Computed values

* BiAlB₂O₆ [No. 148]: r2SCAN+rVV10 formation energy -2.54 eV/atom
* SrCuMgGaS4 [P31]: r2SCAN density 3.52 g/cm³, energy above competing phases 58 meV/atom, cohesive energy 4.09 eV/atom
* Zn₈AgCa₇O₁₆ (100) surface [No. 6]: r2SCAN (remark: may be polar) surface energy 1.26 J/m2
* Cu₂Ge₂Se₃ [No. 199]: HSE06 calculated band gap 1.08 eV
* ZrCuSiAs-type ZnLaAsO (102) surface: r2SCAN surface energy 0.67 J/m2
* aluminum chromate (Al₂Cr₃O₁₂) [No. 148]: r2SCAN volume 13.9 Å³/atom
* (CO2)(TeF6) [P-1], (102) surface: r2SCAN+rVV10 surface energy 0.10 J/m2
* TiMo [Pm-3m], (100) surface: r2SCAN surface energy 2.22 J/m2
* Al₃Pd (110) surface [No. 63]: PBEsol work function 4.15 eV
* GaIn₂N₃ (100) surface [No. 33]: r2SCAN ionization potential 5.34 eV
* Ni8PdPt3Ir4O32 [Pmm2]: r2SCAN density 8.32 g/cm³, energy above competing phases 36 meV/atom, cohesive energy 4.53 eV/atom, states at Fermi level 0.32 per eV per atom
* BGO (BGO): r2SCAN hole self-trapping energy 0.35 eV, depth of the self-trapped hole's level 0.98 eV
* ScNbO4 [C2/m]: r2SCAN volume 13.7 Å³/atom
* Th2N2Po [I4/mmm]: an optimally tuned hybrid (PBE-based, with a spin-orbit correction) calculated excess of the least direct gap over the band gap, by the optimally tuned hybrid 0.09 eV
* Ga₄Hf₂Mg₂Sc₅B₁₆ [No. 187]: r2SCAN magnetic moment 0.00 μB/atom
* SrZn2 [Imma], (121) surface: r2SCAN surface energy 0.70 J/m2
* Ti₂GeO₆ [No. 87]: r2SCAN formation energy -2.77 eV/atom
* Na₃LaO₆ (310) surface [No. 198]: r2SCAN surface energy 0.64 J/m2
* CrB-type yttrium monosilicide: PBEsol shear modulus 70 GPa, Young's modulus 168 GPa
* Cs₂SnI₆O₁₈ [No. 148]: r2SCAN volume 17.5 Å³/atom
* Mo5As4 [I4/m]: r2SCAN bulk modulus 162 GPa
* Th3As5S [P21/c]: r2SCAN bulk modulus 89 GPa
* Ir₂CaO₄ [No. 227]: the study of doping limits (r2SCAN, against HSE06's band edges) p-type doping limit above the valence-band top -0.31 eV, n-type doping limit below the conduction-band bottom 2.63 eV
* Pd3Se4 [Fd-3m], (311) surface: r2SCAN work function 5.44 eV